- intermetallic Pt3Zn5Sn2 (space group P63mc, #186): r²SCAN net magnetization 0.0 μB per atom
- Ni3GaP3 (nickel gallium phosphide) (space group P63/mmc, #194): r²SCAN+rVV10 net magnetization 0.0 μB per atom
- Ga2MoO6 (gallium molybdenum oxide) (space group Cmc21, #36): r²SCAN net magnetization 0.0 μB per atom
- Cr2Sn2S5 (space group Cmcm): r²SCAN+rVV10 net magnetization 0.7 μB per atom
- W3S7 (tungsten sulfide) (space group R-3m, #166): r²SCAN+rVV10 net magnetization 0.0 μB per atom
- intermetallic NiBe2 (space group P-3m1, #164): r²SCAN net magnetization 0.0 μB per atom
- CaRh2O4 (space group Pnma): r²SCAN net magnetization 0.0 μB per atom
- Th10Hf5TiO32 (thorium hafnium titanium oxide) (space group P2, #3): r²SCAN net magnetization 0.0 μB per atom
- Ru8Si7As (space group Pm-3m, #221): r²SCAN net magnetization 0.0 μB per atom
- Cu5FeSc2Ga4O13 (space group P-6m2): r²SCAN+U net magnetization 0.0 μB per atom
- Sr3NiO5 (strontium nickel oxide) (space group Pnma, #62): r²SCAN+U net magnetization 0.0 μB per atom
- Ag4Se (space group P-6): r²SCAN+rVV10 net magnetization 0.0 μB per atom
- Tl2Ti4O9 (thallium titanium oxide) (space group C2/m, #12): r²SCAN+rVV10 net magnetization 0.0 μB per atom
- Cu24Fe2O15 (copper iron oxide) (space group C2, #5): r²SCAN+U net magnetization 0.0 μB per atom
- HfZr4C4 (hafnium zirconium carbide) (space group C2/c, #15): r²SCAN net magnetization 0.0 μB per atom
- Lu2RuO6 (lutetium ruthenium oxide) (space group I41/acd, #142): r²SCAN net magnetization 0.0 μB per atom
- CuAlTeSe (space group Cc): r²SCAN net magnetization 0.0 μB per atom
- Hf2Ni3Cu4Cd2Zn (space group Cmc21, #36): r²SCAN+rVV10 net magnetization 0.0 μB per atom
- Be3P2 (beryllium phosphide) (space group I41/amd, #141): r²SCAN net magnetization 0.0 μB per atom
- Cs2NaLuAl2V8Si14O46 (space group P2): r²SCAN+U+rVV10 net magnetization 0.0 μB per atom
- YbSiBr6 (space group P-3, #147): r²SCAN+rVV10 (remark: the magnetic order is undecided) net magnetization 0.1 μB per atom
- Co5SiP2 (space group P3, #143): r²SCAN+rVV10 (remark: the magnetic order is undecided) net magnetization 0.1 μB per atom
- Li4IrO4 (space group I4/m): r²SCANh net magnetization 0.0 μB per atom
- NaLaMgWO6 (space group P21, #4): r²SCAN net magnetization 0.0 μB per atom